Simulation summary

I-42d AgInSe2(103) on I-42d CuAlTe2(103), fit 2 was studied in r2SCAN+rVV10 (remark: not checked against measurements), where its VBM of the film relative to the substrate equals -0.59 eV and its CBM of the film relative to the substrate equals -1.81 eV.
V<sub>2</sub>O<sub>5</sub> (001) (P2<sub>1</sub>/m) on a Ge<sub>2</sub>Sb<sub>2</sub>Te<sub>5</sub> (0001) (P-3m1) substrate was studied in r2SCAN+rVV10 with HSE06 band edges, where its VBM of the film relative to the substrate equals -2.55 eV and its CBM of the film relative to the substrate equals -0.05 eV.